DFT results

Q: What does r2SCAN ΔSCF give for a Cd atom occupying an Al lattice site ($\mathrm{Cd_{Al}}$) in alpha-Al$_2$O$_3$ (charge -1, atom: Al with 6 O at 1.90 to 1.93 Å, 2.9 Å from the defect) (remark: such values missed their lab check, which had only other elements)?
A: The core-level Al 2p binding-energy shift (relative to the perfect crystal) is -0.62 eV, the initial-state part of the Al 2p shift (relative to the perfect crystal) is -0.61 eV and the final-state (screening) part of the Al 2p shift (relative to the perfect crystal) is -0.01 eV.